Computed values

optB88-vdW run on SrPdPt2O6 [Cmmm] finished: calculated electronic band gap = 0.00 eV
r2SCAN run on AsGa2InSb2 [Imm2, No. 44] finished: calculated electronic band gap = 0.00 eV
vdW-DF-cx run on NiPdSn2 [P4/mmm, No. 123] finished: calculated electronic band gap = 0.00 eV
HISS run on AlMoNiTi [Cmm2, No. 35] finished: calculated electronic band gap = 0.00 eV
HSE06+D3(BJ) run on STeW [R3m, No. 160], (0001) in-plane biaxial strain of -1.5%, no out-of-plane cell relaxation finished: calculated electronic band gap = 1.09 eV
HSE06 run on GaAl5P5As [Cm], at 3 GPa finished: calculated electronic band gap = 2.11 eV
HSE06 run on Al3CoTa2 [R-3m, No. 166], under 2.5 GPa finished: calculated electronic band gap = 0.00 eV
HSE06 run on LaMg2Zn2 [I4/mmm, No. 139], biaxial ε_∥ = -2%, (110) plane finished: calculated electronic band gap = 0.00 eV
HSE06 run on Cd4Hg3MgSe8 [P3m1, No. 156] finished: calculated electronic band gap = 0.76 eV
PBEsol+U run on BaCuIrZn [R3m, No. 160] finished: calculated electronic band gap = 0.00 eV
r2SCAN run on Nb2PdPt [I4/mmm, No. 139] finished: calculated electronic band gap = 0.00 eV
r2SCAN run on AsAu3Se4 [P-43m, No. 215] finished: calculated electronic band gap = 0.00 eV